First-principles data

When the (110) surface of Nb2Ru3Al in P4/mmm (4.4 Å film) is calculated with DFT-r2SCAN, the computed band gap E_g is 0.00 eV.
When Fe2C(010) surface in Pbcm, No. 57 (film thickness 7.3 Å) is calculated with DFT-HSE06, the computed band gap E_g is 0.00 eV.
We ran DFT-PBEsol on the (001) surface of V2MoO6 in P42/mnm (4.1 Å film) and found that its density of states within about 0.2 eV of the Fermi energy is 0.655 states/eV per atom.
When Pd2AsTe(11-20) surface in P-6m2, No. 187 (film thickness 7.9 Å) is calculated with DFT-r2SCAN, the average nearest-neighbor distance ⟨d_NN⟩ is 2.554 angstrom, the distance between the top and bottom atomic planes of the slab is 6.410 angstrom and the closest atom–atom distance is 2.472 angstrom.
We ran BLYP on the (10-11) surface of Co2ZnSn4 in R-3m (3.6 Å film) (remark: doubtful) and found that its density of states within about 0.2 eV of the Fermi energy is 0.843 states/eV per atom.
When Ge on the As site in chalcopyrite ZnSnAs2 (on 1 of 16 sublattice sites) is calculated with DFT (LDA) (remark: doubtful: it includes the strain energy of another functional's geometry), the substitution energy E_sub is 0.92 eV.
We ran PBEsol+D3(BJ) on Hg on the Ga site (site 2 of 2) in Ga3BP4 in P-4m2, No. 115 (on 1 of 12 sublattice sites) (remark: doubtful) and found that its net spin magnetisation per cell is 0.000 Bohr magnetons and its highest spin moment of any atom is 0.000 Bohr magnetons.
When GaAl3As2Sb2 in Pm, No. 6 is calculated with DFT-PBEsol (remark: doubtful), the ε_s is 14.1.
We ran r2SCAN+rVV10 on CoCu2(11-20) surface in P-6m2, No. 187 (film thickness 7.4 Å) (remark: doubtful) and found that its spin polarization near the Fermi level is -26.97 %.
When a neutral Ga monovacancy (14-fold site) in Ir3PtGa4 in P4/mmm, No. 123 (32-atom cell, chemical potentials of the pure elements) is calculated with DFT-r2SCAN, the formation enthalpy is 1.71 eV.
When a neutral Pd monovacancy in tetragonal PdO in P42/mmc, No. 131 (O-rich case, periodic cell with 32 atoms) is calculated with DFT-PBEsol, the formation enthalpy is -0.17 eV.
We ran DFT-r2SCAN on Cd substituting for Tl in CsTlCl2 in R3m (14.3% Cd) and found that its net spin magnetisation per cell is 1 Bohr magnetons and its highest spin moment of any atom is 0.388 Bohr magnetons.
When a neutral Hf monovacancy (site 1 of 5) in Hf5ZrC3N3 in P3m1, No. 156 (36-atom cell, chemical potentials of the pure elements) is calculated with DFT-PBEsol, the formation enthalpy is 6.19 eV.
When Fe2Pt2Ni3 in I4/mmm, No. 139 is calculated with PET-OMat-S (machine-learned potential), the average volume per atom is 12.6 Å³ per atom.
When a neutral Pt-on-Co antisite in Y5Co2Pt in Fmmm (32-atom cell) is calculated with DFT-r2SCAN, the density of states within about 0.4 eV of the Fermi energy is 0.878 states/eV per atom.
When Zn6InGa8 in R-3, No. 148 is calculated with DFT-HSE06 (remark: doubtful), the density of states within about 0.4 eV of the Fermi energy is 0.315 states/eV per atom.
We ran OFR2 on the (001) surface of Ti8C2N in C2/m (9.0 Å film) (remark: doubtful: it includes the strain energy of another functional's geometry) and found that its surface energy γ is 1.98 J m⁻².
We ran DFT-HSE06 on NaCl-type CeO(001) surface (film thickness 14.8 Å) (remark: doubtful: it includes the strain energy of another functional's geometry) and found that its surface energy γ is 1.13 J m⁻².
We ran DFT-HSE06 on P on the O site in Sr2Bi2O2S3 in C2/m, No. 12 (on 1 of 6 sublattice sites) and found that its computed largest spacing between adjacent energy levels near the Fermi level is 1.283 eV, its computed occupied-unoccupied gap is 1.283 eV, its net spin magnetisation per cell is 1 Bohr magnetons and its highest spin moment of any atom is 0.517 Bohr magnetons.
We ran AM05 on the (101) surface of Ba5CaMg4 in P4/mmm (12.7 Å film) and found that its vacuum work function is 1.19 eV.
When Ge on the Si site in Cu7Si in Fm-3m, No. 225 (on 1 of 4 sublattice sites) is calculated with PET-OMAD-S (machine-learned potential), the substitution energy E_sub is 0.39 eV.
We ran TPSS on Nb on the Ta site in WC-type TaN (25% Nb substitution) and found that its density of states within about 0.4 eV of the Fermi energy is 0.071 states/eV per atom.
When VNb2TaO8(010) surface in Imm2, No. 44 (film thickness 6.8 Å) is calculated with DFT-PBEsol (remark: not the ground state), the magnetization M is 0.18 Bohr magnetons per atom.
We ran DFT-HSE06 on a neutral Ti-on-Si antisite (next to 2 Si, 4 Ta and 2 V) in TiTa2VSi8 in C2 (36-atom cell) and found that its density of states within about 0.4 eV of the Fermi energy is 0.339 states/eV per atom.
We ran PET-OMAD-S (machine-learned potential) on a neutral In vacancy in In2AsBi in P-4m2 (32-atom cell, from the pure elements) and found that its formation enthalpy is 1.43 eV.
When Nb3Ru(001) surface in Cmcm, No. 63 (film thickness 9.0 Å) is calculated with PET-OMAD-S (machine-learned potential), the surface energy γ is 2.41 J m⁻².
We ran DFT-HSE06 on FeNi2W in P4/mmm and found that its computed band gap E_g is 0.00 eV.
We ran DFT-HSE06 on B on the C site in Zr3AlC2 MAX phase in P63/mmc, No. 194 (on 1 of 16 sublattice sites) and found that its density of states within about 0.4 eV of the Fermi energy is 0.226 states/eV per atom.
We ran DFT-HSE06 on CaRhSiN(100) surface in P4/nmm, No. 129 (film thickness 3.9 Å) and found that its valence band maximum below the vacuum level is 3.56 eV.
When PuPd2Si2(100) surface in I4/mmm, No. 139 (film thickness 4.0 Å) is calculated with DFT-PBEsol (remark: not the ground state), the average nearest-neighbor distance ⟨d_NN⟩ is 2.485 angstrom, the distance between the top and bottom atomic planes of the slab is 2.243 angstrom and the closest atom–atom distance is 2.375 angstrom.
We ran WC on MgYCuP2(11-20) surface in P3m1, No. 156 (film thickness 4.0 Å) (remark: doubtful: it includes the strain energy of another functional's geometry) and found that its surface energy γ is 1.11 J m⁻².
In experiments on PbTiO3 (P4mm), the ionisation energy is 6.9 eV (valence band maximum relative to vacuum). When PbTiO3(010) surface in C2/m, No. 12 (film thickness 3.8 Å) is calculated with DFT (LDA), the valence band maximum below the vacuum level is 5.79 eV.